Compound  Space group  Case  Method  Remark  Result
ordered TaS0.5Se1.5  Pm  two-dimensional crystal, 2L  rev-vdW-DF2  -  mean density of states in a window of roughly ±0.2 eV centred on E_F 0.712 states/eV per atom
ordered Hf0.5Ti0.5GeSi  C2  (1 0 0) slab, t_film = 4.4 Å  PBE  doubtful  mean density of states in a window of roughly ±0.2 eV centred on E_F 0.660 states/eV per atom
Rh  Fm-3m  -  rev-vdW-DF2  -  mean density of states in a window of roughly ±0.2 eV centred on E_F 1.341 states/eV per atom; Fermi velocity averaged over the Fermi surface 6.021 10⁵ m/s
rocksalt nickelous oxide  -  (0 0 1) slab, t_film = 8.2 Å  PBEsol+U  doubtful  mean density of states in a window of roughly ±0.2 eV centred on E_F 0.613 states/eV per atom
K  -  (0001) film, about 8 Å thick  r2SCAN+D3(BJ)  -  mean density of states in a window of roughly ±0.2 eV centred on E_F 0.728 states/eV per atom
Al4CuRu  I422  -  r2SCAN  -  mean density of states in a window of roughly ±0.2 eV centred on E_F 0.460 states/eV per atom
Zr5C2N3  C2/m  (1 0 0) slab, t_film = 3.6 Å  r2SCAN  -  mean density of states in a window of roughly ±0.2 eV centred on E_F 0.352 states/eV per atom
PdTeSe  P3m1  -  r2SCAN+rVV10  -  mean density of states in a window of roughly ±0.2 eV centred on E_F 0.406 states/eV per atom; Fermi velocity averaged over the Fermi surface 6.006 10⁵ m/s
Ni3Pt2  C2/m  (1 0 0) slab, t_film = 11.2 Å  PBE  -  mean density of states in a window of roughly ±0.2 eV centred on E_F 1.581 states/eV per atom; spin polarization ratio near the Fermi energy -68.87 %; max. atomic spin moment m_s 0.841 μ_B
Sn4Cu3Co  P-3m1  (10-10) slab, t_film = 3.5 Å  PBEsol  -  mean density of states in a window of roughly ±0.2 eV centred on E_F 0.556 states/eV per atom
NiTiGe2  Pmn2_1  (1 0 0) slab, t_film = 7.7 Å  LDA  -  mean density of states in a window of roughly ±0.2 eV centred on E_F 0.623 states/eV per atom
CuNi  -  film, in (100) orientation,, ≈8-Å-thick layer, film plane {111} in the underlying cubic frame, outermost Cu exchanged for Ag  PBEsol  doubtful  mean density of states in a window of roughly ±0.2 eV centred on E_F 1.112 states/eV per atom; max. atomic spin moment m_s 0.349 μ_B
Nb5CN4  I4/m  (1 1 0) slab, t_film = 19.7 Å  r2SCAN  -  mean density of states in a window of roughly ±0.2 eV centred on E_F 0.373 states/eV per atom
NiRuSi4  -  film, in (101) orientation,, ≈13-Å-thick layer, film plane {111} in the underlying cubic frame, outermost Si exchanged for Al  LDA  -  mean density of states in a window of roughly ±0.2 eV centred on E_F 0.429 states/eV per atom
CSi3  R3m  (11-20) slab, t_film = 10.0 Å  PBE+D4  -  mean density of states in a window of roughly ±0.2 eV centred on E_F 0.294 states/eV per atom
TiTaSi2  Cmmm  (1 0 0) slab, t_film = 10.5 Å  PBE  -  mean density of states in a window of roughly ±0.2 eV centred on E_F 0.629 states/eV per atom